Simulation summary

Task: estimate the HSE06 result for gadolinium-doped wurtzite AlN (33.3% of cation sites) (zero stress, one Al32Gd16N48 special quasirandom structure (SQS)) (remark: the same calculation in r2SCAN+rVV10 missed its lab check).
Answer: high-frequency dielectric constant perpendicular to the c axis 5.14 and ion-clamped dielectric constant parallel to c 5.20

Q: What does PBEsol give for wurtzite GaN with Sc on 50% of the cation sites, with the dopants filling adjacent basal planes in turn (stress-free, Ga24Sc24N48 cell) (remark: the same calculation in r2SCAN+rVV10 missed its lab check)?
A: The high-frequency dielectric constant perpendicular to the c axis is 6.53 and the ion-clamped dielectric constant parallel to c is 6.52.

Task: estimate the LDA result for gadolinium-doped wurtzite Al0.75Sc0.25N (2.08% of cation sites) (zero stress, one Al35Sc12GdN48 special quasirandom structure (SQS)) (remark: the same calculation in r2SCAN+rVV10 missed its lab check).
Answer: high-frequency dielectric constant perpendicular to the c axis 5.25 and ion-clamped dielectric constant parallel to c 5.48

Task: estimate the LDA result for lutetium-doped wurtzite GaN (33.3% of cation sites) ((0001) film, εxx = εyy = -2%, single SQS cell (Ga32Lu16N48)) (remark: the same calculation in r2SCAN+rVV10 missed its lab check).
Answer: high-frequency dielectric constant perpendicular to the c axis 6.20 and ion-clamped dielectric constant parallel to c 6.36